Calculated properties

Mg8ZnN6 in P63/mcm / hybrid DFT (HSE06) / theoretical min. direct gap 2.18 eV
hexagonal YGaO3 in P6_3cm / hybrid DFT (HSE06) / theoretical min. direct gap 4.76 eV / bandgap calculated with spin–orbit coupling (SOC) 4.74 eV